{"formula": "monoclinic RhNaRb2I2Br4", "sg": "C2/m", "xc": "DFT (LDA)", "remark": "doubtful: the cell and its end members may not have kept one structure", "energy of mixing from Rb2NaRhBr6 and Rb2NaRhI6 in the P-3m1 structure [meV/atom]": -6.583}